{"compound": "tetragonal Au2YSb", "space_group": "I4/mmm, tetragonal", "method": "DFT (r2SCAN)", "V/N [A^3/atom]": 21.8}
{"compound": "orthorhombic In2ZnCu8", "space_group": "Immm, orthorhombic", "method": "DFT (r2SCAN)", "worst-axis ρ0λ [×10⁻¹⁶ Ω m²]": 10.9}
{"compound": "tetragonal Mn2WTi3", "space_group": "P4/mmm, tetragonal", "method": "DFT (r2SCAN)", "G-modulus [GPa]": 53.1, "E-modulus [GPa]": 136, "ν": 0.28, "density ρ [g/cm^3]": 7.83, "bulk modulus under hydrostatic loading [GPa]": 104, "elastic anisotropy index Aᵁ": 0.23}
{"compound": "MnGe", "space_group": "P6/mmm", "method": "DFT (r2SCAN)", "Fermi-level density of states [per eV per atom]": 0.30}
{"compound": "tetragonal AgPd4Y5", "space_group": "P4/mmm, tetragonal", "method": "DFT (r2SCAN)", "enthalpy of formation [eV atom⁻¹]": -0.77}
{"compound": "Na7Al2Sb5", "space_group": "P21/m", "method": "r2SCAN+rVV10", "V/N [A^3/atom]": 26.6}
{"compound": "K2Zn3ScF12", "space_group": "R-3m", "method": "DFT (r2SCAN)", "real relative permittivity (n² − k²) at 633 nm": 1.6, "imaginary permittivity ε″ at 633 nm": 0.45}
{"compound": "Rb2Cr2O7", "space_group": "P21/c", "method": "r2SCAN shifted to the HSE06 gap", "direct absorption onset at α = 1 μm⁻¹ [eV]": 4.35, "theoretical absorption onset relative to the band gap [eV]": 0.00, "direct absorption onset at α = 10 μm⁻¹ [eV]": 4.40, "direct optical absorption coefficient α at λ = 589 nm [per μm]": 0.00, "ideal solar cell efficiency for a 0.5 μm thick absorber with direct absorption only [%]": 0.0}